Computed values

According to r2SCAN+D3(BJ)-ATM, trigonal LaYCu₂Si₂ (112̄0) [P3̄m1, No. 164] (4.1 Å thick film) (remark: doubtful: the cells may differ in a second way, such as a distortion that only some of them made, so their differences needn't come from the stated change) has a specific surface energy of 1.6 J/m2.
At the HISS level, orthorhombic Sc₆Ir₅Pt (010) [Cmmm, No. 65] (6.6 Å thick film) (remark: doubtful: it includes the strain energy of another functional's geometry) shows a specific surface energy of 2.2 J/m2.
At the MACE-MPA-0 (machine-learned potential) level, orthorhombic Ti₆VRh₅ (010) [Cmmm, No. 65] (19.3 Å thick film) shows a specific surface energy of 1.9 J/m2.
According to PET-OMat-S (machine-learned potential), monoclinic Rb₅Cl₄I (010) [C2/m, No. 12] (9.4 Å thick film) has a specific surface energy of 0.2 J/m2.
According to DFT-PBEsol, tetragonal IrGaAl₄ (010) [I4₁/amd, No. 141] (4.2 Å thick film) has a specific surface energy of 1.4 J/m2.
At the DFT (r2SCAN) level, tetragonal Mg₇Sn (100) [I4/mmm, No. 139] (8.9 Å thick film) shows a specific surface energy of 0.7 J/m2.
According to PET-MAD-S 1.6 (machine-learned potential), rhombohedral barium hexafluorotitanate (112̄0) [R3̄m, No. 166] (7.4 Å thick film) has a specific surface energy of 0.3 J/m2.
According to DFT (LDA), orthorhombic Mo₂CoB₂ (100) [Immm, No. 71] (9.4 Å thick film) (remark: doubtful: it includes the strain energy of another functional's geometry) has a specific surface energy of 4.5 J/m2.
According to hybrid DFT (HSE06), tetragonal NbW₃Mo₂ (101) [P4/mmm, No. 123] (12.0 Å thick film) (remark: doubtful: it includes the strain energy of another functional's geometry) has a specific surface energy of 3.8 J/m2.
At the HISS level, tetragonal BeAg₂SnS₄ (100) [I4̄, No. 82] (5.6 Å thick film) (remark: doubtful: it includes the strain energy of another functional's geometry) shows a specific surface energy of 0.6 J/m2.
At the HISS+SOC level, the (10-10) surface of TaIrCo [P63/mmc] (11.0 Å film) (remark: doubtful: it includes the strain energy of another functional's geometry) shows a specific surface energy of 2.8 J/m2.
At the vdW-DF-cx level, tetragonal CdZnS₂ (110) [I4̄2d, No. 122] (4.0 Å thick film) (remark: doubtful: it includes the strain energy of another functional's geometry) shows a specific surface energy of 0.6 J/m2.
At the DFT (r2SCAN) level, rhombohedral KGdTe₂ (101̄0) [R3̄m, No. 166] (7.7 Å thick film) shows a specific surface energy of 0.6 J/m2.
According to DFT (r2SCAN), monoclinic Ba₃Pd₂Zn₄ (110) [C2/m, No. 12] (8.3 Å thick film) has a specific surface energy of 0.7 J/m2.
According to DFT-PBEsol, tetragonal Ti₂PdZn (100) [I4/mmm, No. 139] (7.7 Å thick film) has a specific surface energy of 1.9 J/m2.
According to hybrid DFT (HSE06), monoclinic Ga₅PAs₂Sb₂ (010) [Cm, No. 8] (6.1 Å thick film) has a specific surface energy of 0.6 J/m2.
According to optB88-vdW, tetragonal Ba₂TiSe₄ (100) [I4/mmm, No. 139] (7.4 Å thick film) (remark: doubtful: it includes the strain energy of another functional's geometry) has a specific surface energy of 0.6 J/m2.
According to DFT-PBEsol, the (11-20) surface of Li2Ba2SbBi [P-6m2] (12.3 Å film) has a specific surface energy of 0.7 J/m2.
At the WC level, rhombohedral PtAg₃ (112̄0) [R3̄m, No. 166] (8.4 Å thick film) (remark: doubtful: it includes the strain energy of another functional's geometry) shows a specific surface energy of 1.6 J/m2.
At the HSE12s level, the (100) surface of TiRh2 [Pnma] (10.5 Å film) (remark: doubtful: it includes the strain energy of another functional's geometry) shows a specific surface energy of 2.6 J/m2.
According to HISS, tetragonal SrB₂C₂ (100) [I4/mcm, No. 140] (10.8 Å thick film) (remark: doubtful: it includes the strain energy of another functional's geometry) has a specific surface energy of 2.1 J/m2.
At the N12 level, orthorhombic Sc₃Se₂S (100) [Immm, No. 71] (9.4 Å thick film) (remark: doubtful: it includes the strain energy of another functional's geometry) shows a specific surface energy of 0.9 J/m2.
According to DFT (r2SCAN), tetragonal SrMg₂AuGa (100) [I4mm, No. 107] (6.6 Å thick film) has a specific surface energy of 0.9 J/m2.
At the PET-OMAD-S (machine-learned potential) level, the (110) surface of MgNb2Rh3 [P4/mmm] (4.1 Å film) shows a specific surface energy of 1.9 J/m2.
At the PET-MAD-S 1.6 (machine-learned potential) level, orthorhombic Rb₂NiAs₂ (100) [Cmcm, No. 63] (13.5 Å thick film) shows a specific surface energy of 0.3 J/m2.
According to MACE-MPA-0 (machine-learned potential), orthorhombic Nb₂Pd (100) [Fmmm, No. 69] (9.0 Å thick film) has a specific surface energy of 2.2 J/m2.
According to DFT (r2SCAN), orthorhombic K₂TlPO₄ (100) [Imm2, No. 44] (5.7 Å thick film) has a specific surface energy of 0.4 J/m2.
At the hybrid DFT (HSE06) level, tetragonal Y₅NiAu₄ (101) [P4/mmm, No. 123] (10.3 Å thick film) (remark: doubtful: it includes the strain energy of another functional's geometry) shows a specific surface energy of 1.2 J/m2.
According to PET-OMAD-S (machine-learned potential), monoclinic Pt₂Pd₅ (001) [C2/m, No. 12] (12.2 Å thick film) has a specific surface energy of 1.9 J/m2.
According to hybrid DFT (HSE06), orthorhombic PtSnS (100) [Pca2₁, No. 29] (12.2 Å thick film) has a specific surface energy of 1.1 J/m2.
According to r2SCAN+rVV10, tetragonal Zr₂Ni₂GeSb (110) [I4̄2d, No. 122] (4.2 Å thick film) has a specific surface energy of 1.9 J/m2.
According to HISS+SOC, monoclinic SrAgBiSe₃ (010) [P2₁/m, No. 11] (8.4 Å thick film) (remark: doubtful: it includes the strain energy of another functional's geometry) has a specific surface energy of 0.4 J/m2.